{"compound": "Al4SeS3Cl4", "space_group": "P3m1", "method": "DD-RSH-CAM", "theoretical electronic band gap [eV]": 6.04}